Computed values

Au₄InPd₇ (space group P-43m) / OFR2 / formation enthalpy: 0.21 eV/atom
ZrTiSi2 (space group Pmn21) / PBEsol / formation enthalpy: -0.92 eV/atom
YZrInAl (space group P4mm) / MS-B86bl / formation enthalpy: -0.37 eV/atom
In4GaSb5 (space group R3m) / HSE06 / formation enthalpy: -0.22 eV/atom
AlGaP₂O₈ (space group C2) / LDA / formation enthalpy: -2.71 eV/atom
K₃H₂F (space group I4/mmm) / vdW-DF / formation enthalpy: -1.32 eV/atom
Y₃SiC (space group Pm-3m) / OFR2 / formation enthalpy: -0.59 eV/atom
In₃PBi₂ (space group P3m1) / LDA / formation enthalpy: 0.03 eV/atom
TaNb₆Ag (space group Pm-3) / MACE-MPA-0 (machine-learned potential) / formation enthalpy: 0.10 eV/atom
BaAu₂Sn₂ (space group P2₁/m) / TPSS (remark: doubtful: it includes the strain energy of another functional's geometry) / formation enthalpy: -0.62 eV/atom
K₃LaBr₆ (space group C2/m) / rev-vdW-DF2 / formation enthalpy: -2.14 eV/atom
MgHgZn2Te3Se (space group Cm) / PBEsol / formation enthalpy: -0.48 eV/atom
ZrPt₂S₃Se₃ (space group Cm) / r2SCAN+D3(BJ) / formation enthalpy: -0.83 eV/atom
Ca₃Ta₂O₈ (space group R-3m) / WC / formation enthalpy: -3.09 eV/atom
YSI (space group Pmmn) / r2SCAN+rVV10 / formation enthalpy: -2.27 eV/atom
SnInAsSe (space group P3m1) / LDA (remark: doubtful: it includes the strain energy of another functional's geometry) / formation enthalpy: -0.25 eV/atom
Pb₅S₂Se₂Te (space group R3m) / optB88-vdW (remark: doubtful: it includes the strain energy of another functional's geometry) / formation enthalpy: -0.60 eV/atom
V2NiSi2 (space group P4/mbm) / PBEsol / formation enthalpy: -0.51 eV/atom
Zr₂WIn (space group P4/mmm) / r2SCAN / formation enthalpy: -0.19 eV/atom
Ca₆ZrSe₈ (space group Fm-3m) / revTPSS (remark: doubtful: it includes the strain energy of another functional's geometry) / formation enthalpy: -1.99 eV/atom
AuZnGe (space group F-43m) / r2SCAN+SOC / formation enthalpy: -0.08 eV/atom
SrMgLa₂ (space group Fm-3m) / BLYP / formation enthalpy: 0.06 eV/atom
LiCuS (space group P63/mmc) / PET-OMat-S (machine-learned potential) / formation enthalpy: -0.71 eV/atom
Zn2SnS4 (space group I-42m) / r2SCAN+D3(BJ) / formation enthalpy: -0.80 eV/atom